## TaPb₂ScO₆ in Amm2
DFT-LDA results
mh* (harmonic average over directions): 0.545 m_0

## AlPtSr₂ in R3m, +2% uniaxial strain parallel to [11-20]
optB88-vdW results
lowest ω_opt(Γ) (< 0 if imaginary): 68.96 cm-1

## ZnMg₂O₃ in Cc, (001) biaxial strain, ε = +1.2%
r2SCAN meta-GGA results
lattice parameter along the a axis: 5.648 Å
unit-cell edge length b: 9.771 Å
lattice parameter c: 5.559 Å
crystallographic density Dx: 3.732 g cm⁻³
mean nearest-neighbour distance: 1.976 Å
shortest bond length from Zn to its first coordination sphere: 1.992 Å

## TaLaAs₂ in R-3m
rMS-RPBEl results
theoretical band gap: 0.00 eV

## AlInHg₂Cl₄ in Cm
r2SCAN meta-GGA results
shear sound speed (polycrystalline): 0.810 km/s
elastic Debye temperature θD: 85.75 K

## Ca₄Cu₂SbAsBi₂ in Cm
r2SCAN+SOC results
density of states within about 0.2 eV of the Fermi energy: 0.420 states/eV per atom

## CdZn₅MgSe₇ in Cm
r2SCAN+rVV10 results
cell volume per atom: 23.7 Å³ per atom

## TePBr in P3m1
PET-OMat-S+D3(BJ) (machine-learned potential) results
cell volume per atom: 26.6 Å³ per atom